Simulation summary

crystal  system  functional  remark  result
Mo(CH3C(O)CHC(CH2)O)(acac)* → Mo(acac)* + CH3C(O)CHC(CH2)O* on the Mo(321) surface  acac: acetylacetonate  r2SCAN+rVV10//rev-vdW-DF2  the same calculation in rev-vdW-DF2 missed its lab check; the barrier may be too low, as DFT didn't follow the whole path  barrier height from the adsorbed reactant to the transition state 1.80 eV
carbon-depositing step CCN* → CN* + C* on the (211) face of iridium  -  optB88-vdW//rev-vdW-DF2  the same calculation in rev-vdW-DF2 missed its lab check  barrier height from the adsorbed reactant to the transition state 1.00 eV
CH3CHCH2* -> CH3CCH2* + H* on δ-Ni2Si(100) with Ni termination, in the b < a < c setting  -  rev-vdW-DF2  this method missed its lab check  barrier height from the adsorbed reactant to the transition state 0.99 eV; transition-state energy referenced to the vapour-phase reactant -0.39 eV
the reaction Ni(CH3CH(CH2)NC(CH3)NCH(CH3)CH3)* → Ni* + CH3CH(CH2)NC(CH3)NCH(CH3)CH3* on Al/Ni-terminated NiAl(110)  -  RPBE//rev-vdW-DF2  the saddle has no imaginary mode on a rigid slab  barrier height from the adsorbed reactant to the transition state 0.71 eV